{"compound": "Mg6GaSb", "space_group": "Pmm2, orthorhombic", "system": "neutral Mg vacancy defect (site 4 of 4), calculated in a cell of 32 atoms", "method": "r2SCAN meta-GGA", "mean outward NN displacement Δr around the defect [Å]": -0.055, "largest atomic shift in the host crystal [Å]": 0.265}
{"compound": "ordered Ge0.1Si0.9", "space_group": "R3m, rhombohedral", "system": "neutral Si vacancy defect (site 8 of 9), calculated in a cell of 40 atoms", "method": "DFT (PBEsol)", "mean outward NN displacement Δr around the defect [Å]": -0.346, "largest atomic shift in the host crystal [Å]": 0.752}
{"compound": "Mg2SnGeO6", "space_group": "R3, rhombohedral", "system": "neutral antisite Sn on the Mg sublattice (site 2 of 2), calculated in a cell of 40 atoms", "method": "DFT (PBEsol)", "mean outward NN displacement Δr around the defect [Å]": 0.162, "largest atomic shift in the host crystal [Å]": 0.246}
{"compound": "spinel ZnIn2O4", "space_group": "Fd-3m", "system": "neutral In vacancy, 28-atom cell", "method": "DFT (PBEsol)", "mean outward NN displacement Δr around the defect [Å]": 0.176, "largest atomic shift in the host crystal [Å]": 0.202}
{"compound": "PtCu2", "space_group": "I4/mmm, tetragonal", "system": "neutral Pt vacancy defect, calculated in a cell of 27 atoms", "method": "r2SCAN meta-GGA", "mean outward NN displacement Δr around the defect [Å]": -0.075, "largest atomic shift in the host crystal [Å]": 0.287}
{"compound": "Hf2TaNbC4", "space_group": "C2/m, monoclinic", "system": "neutral C vacancy defect (site 4 of 4), calculated in a cell of 32 atoms", "method": "r2SCAN meta-GGA", "mean outward NN displacement Δr around the defect [Å]": 0.056, "largest atomic shift in the host crystal [Å]": 0.074}
{"compound": "Sb2Te3 (antimony tritelluride)", "space_group": "R-3m, rhombohedral", "system": "neutral Sb vacancy defect, calculated in a cell of 35 atoms", "method": "PBE+D3(BJ)", "mean outward NN displacement Δr around the defect [Å]": -0.051, "largest atomic shift in the host crystal [Å]": 0.143}
{"compound": "ZrSSe", "space_group": "P-6m2", "system": "neutral Se-on-S antisite, 24-atom cell", "method": "PBE+D3(BJ)", "mean outward NN displacement Δr around the defect [Å]": 0.085, "largest atomic shift in the host crystal [Å]": 0.233}
{"compound": "ordered W0.25Mo0.75Se2", "space_group": "P-6m2, hexagonal", "system": "neutral Se vacancy defect (site 3 of 4), calculated in a cell of 36 atoms", "method": "r2SCAN+D3(BJ)", "mean outward NN displacement Δr around the defect [Å]": -0.016, "largest atomic shift in the host crystal [Å]": 0.062}
{"compound": "ilmenite-type MnNiO3", "system": "neutral Mn vacancy defect, calculated in a cell of 40 atoms", "method": "DFT (PBEsol)", "mean outward NN displacement Δr around the defect [Å]": 0.139, "largest atomic shift in the host crystal [Å]": 0.234}
{"compound": "GaAlN2", "space_group": "P3m1", "system": "neutral Al-on-Ga antisite (site 1 of 3), 48-atom cell", "method": "DFT (PBE)", "mean outward NN displacement Δr around the defect [Å]": -0.051, "largest atomic shift in the host crystal [Å]": 0.062}
{"compound": "PdTe2 (palladium ditelluride)", "space_group": "P-3m1, trigonal", "system": "neutral antisite Te on the Pd sublattice, calculated in a cell of 27 atoms", "method": "DFT (PBEsol)", "mean outward NN displacement Δr around the defect [Å]": 0.230, "largest atomic shift in the host crystal [Å]": 0.230}
{"compound": "Zr2Ir", "space_group": "I4/mcm, tetragonal", "system": "neutral Zr vacancy defect, calculated in a cell of 24 atoms", "method": "r2SCAN meta-GGA", "mean outward NN displacement Δr around the defect [Å]": -0.001, "largest atomic shift in the host crystal [Å]": 0.215}
{"compound": "GaAl3O6", "space_group": "R3", "system": "neutral Ga vacancy, 40-atom cell", "method": "DFT (PBE)", "mean outward NN displacement Δr around the defect [Å]": 0.133, "largest atomic shift in the host crystal [Å]": 0.237}
{"compound": "ScInAl2N4", "space_group": "R3m, rhombohedral", "system": "neutral N vacancy defect (next to 3 Al and 3 Sc), calculated in a cell of 32 atoms", "method": "DFT (PBE)", "mean outward NN displacement Δr around the defect [Å]": 0.052, "largest atomic shift in the host crystal [Å]": 0.074}
{"compound": "HfTiCO", "space_group": "R3m, rhombohedral", "system": "neutral Hf vacancy defect, calculated in a cell of 28 atoms", "method": "r2SCAN meta-GGA", "mean outward NN displacement Δr around the defect [Å]": 0.114, "largest atomic shift in the host crystal [Å]": 0.177}